First-principles data

Q: What does r2SCAN+SOC give for Hf2Zr2RuRh3 in P1 (remark: doubtful: it includes the strain energy of another functional's geometry)?
A: The energy relative to the Amm2 order with 40% unlike pairs is 29.73 meV/atom.